Computed values

Crystal; Functional; Lowest optical phonon at the zone centre (negative if imaginary) [cm⁻¹]
B32 LiCd; PET-OMat-S (machine-learned potential); 110.6